{"formula": "wurtzite GaN", "sg": "P63mc", "case": "Fe on Ga's site next to interstitial N, charge -1, spin 3/2, about Cs symmetry, nucleus: N with 1 N at 1.39 Å, 2 Ga at 1.86 to 2.03 Å and 1 Fe at 1.91 Å, part of the defect, 1.91 Å from the atom with the most spin, mean of 2 alike", "xc": "DD-PBE0 on HSE06 geometries", "a_iso(¹⁴N) [MHz]": 0.83, "dipolar hyperfine coupling T of ¹⁴N (A∥ = A_iso + 2T) [MHz]": -2.45, "¹⁴N NQCC [MHz]": -3.60, "Voronoi spin population of the atom [electrons]": -0.101}
{"formula": "shorted capacitor of wurtzite Al0.67Sc0.33N (0001) on Pt(111) and under Hf-ended HfN(111)", "case": "8 cation planes thick, ordered alloy with zigzag chains of the rarer cation, fcc Pt and rock-salt HfN strained to fit the film, abrupt single-domain model, polarized toward the top interface, planes counted from the interface that the polarization points away from", "xc": "r2SCAN+rVV10", "remark": "not checked against measurements", "mean cation Bader charge q_Bader in cation plane 1 [e]": 2.23, "mean cation Bader charge q_Bader in cation plane 2 [e]": 2.23, "mean cation Bader charge q_Bader in cation plane 3 [e]": 2.23, "mean cation Bader charge q_Bader in cation plane 4 [e]": 2.23, "mean cation Bader charge q_Bader in cation plane 5 [e]": 2.23, "mean cation Bader charge q_Bader in cation plane 6 [e]": 2.23}
{"formula": "interstitial Ni in amorphous Al3O3N", "case": "charge 0, mean over cells' lowest sites", "xc": "DD-PBE0 on r2SCAN geometries", "remark": "not checked against measurements; a learned potential made the glass", "insertion energy relative to an isolated Ni atom [eV]": -1.35}
{"formula": "magnesium monoxide", "case": "cobalt interstitial (Co(i)), in the lowest form on its migration path", "xc": "DFT-HSE06", "remark": "a rival form or path lies close; not checked against measurements", "relaxation volume for q = +1, E_F at the VBM [Å³]": 22.4, "relaxation volume in charge state +1 with the Fermi level at the conduction band minimum [Å³]": 32.7}
{"formula": "AlH(CH3)I* → Al(CH3)I* + H* step on the (101) face of Al/Cu-terminated θ-CuAl2", "xc": "harmonic transition-state theory on RPBE//rev-vdW-DF2", "log₁₀ of the forward rate constant k_f (s⁻¹) at 200 °C": 11.4, "log₁₀ of the forward rate constant k_f (s⁻¹) at 300 °C": 11.8, "log₁₀ of the forward rate constant k_f (s⁻¹) at 400 °C": 12.0, "log10 of the reverse rate constant in s⁻¹ at 300 °C, per site at unit coverages": 9.9, "log10 of the reactive sticking coefficient at 300 °C": 0.0}
{"formula": "surface reaction Mo(NH2)(PF3)4(ads) → Mo(NH2)(PF3)3(ads) + PF3(ads) on Mo/N-terminated β-Mo2N(001)", "xc": "RPBE//rev-vdW-DF2", "remark": "only an estimate, as no saddle converged; the top lies below the separated reactants or products", "E_a from the adsorbed reactant [eV]": -0.16}
{"formula": "4H-carborundum", "case": "complex formed by oxygen on the carbon site and scandium on the silicon site (OC–ScSi), in its lowest form at each charge", "xc": "DFT-r2SCAN", "remark": "not checked against measurements", "(0/+) thermodynamic transition level above the valence band edge [eV]": 2.03, "pressure coefficient of the (+1/0) charge transition level with respect to the valence band edge [meV/GPa]": 22, "pressure coefficient of E_C − ε(+1/0) [meV/GPa]": -20}
{"formula": "amorphous InGaZnO4 surface carrying 6.9 × 10¹⁴ OH/cm²", "case": "band of the O-H stretch of OH bonded to Al and In (one mode per cell) at the reacting site before the step O-H* + O-AlMe2* → (O)2AlMe* + CH4 (earlier: AlMe3 monomer binds at O-H and loses Me as CH4), 1.2 nm² cell", "xc": "r2SCAN+rVV10", "remark": "not checked against measurements; one small patch, and a learned potential made the glass; noisy force constants", "infrared band strength per cell for out-of-plane polarisation [km/mol]": 19}
{"formula": "cyclo[CH2CHCHCHCHCHCHCH]* + O* → cyclo[CCHCH2CHCHCHCHCH]* + OH* on Rh(100)", "xc": "harmonic transition-state theory on RPBE//rev-vdW-DF2", "lg(k_f/s⁻¹) at 200 °C, site-normalised, unit coverages": 2.4, "lg(k_f/s⁻¹) at 300 °C, site-normalised, unit coverages": 4.1, "lg(k_f/s⁻¹) at 400 °C, site-normalised, unit coverages": 5.3, "log10 of the reverse rate constant in s⁻¹ at 300 °C, per site at unit coverages": 5.9}
{"formula": "amorphous Ga-Zn-O with Ga:Zn = 1:5", "case": "O atom (neighbours Ga at 1.86 Å (which has 5 O), Ga at 1.90 Å (4 O), Zn at 2.04 Å (4 O), Zn at 2.17 Å (4 O)), defect-free, quenched sample 6", "xc": "HSE06 ΔSCF on r2SCAN geometries", "remark": "not checked against measurements; a learned potential made the glass", "O 1s core-level shift (CLS) from the mean O binding energy in the pristine film [eV]": 0.98}
{"formula": "amorphous In-Ga-Zn-O (In:Ga:Zn = 3:2:1)", "case": "O atom (bonded to 1 In and 2 Ga; 2.87 Å from the defect) at an O vacancy (charge 0; the missing O was bonded to 1 In and 2 Ga; nearest metals Ga at 1.5 Å, In at 1.9 Å, Ga at 2.2 Å, Ga at 3.4 Å and Ga at 3.5 Å)", "xc": "LAK on r2SCAN geometries", "remark": "such values missed their lab check; a learned potential made the glass", "¹⁷O NMR quadrupolar coupling parameter C_Q [MHz]": 5.33}
{"formula": "paratellurite (tellurium(IV) oxide)", "case": "yttrium on the tellurium site (YTe), in the growth that favours it most, with chemical potentials relative to the elements of -9 eV for Y and -0.97 eV for Te", "xc": "r2SCAN with HSE06 band edges", "remark": "not converged with the cell's size; not checked against measurements", "energy of formation for net charge +1 with the electron chemical potential at the VBM [eV]": 1.06}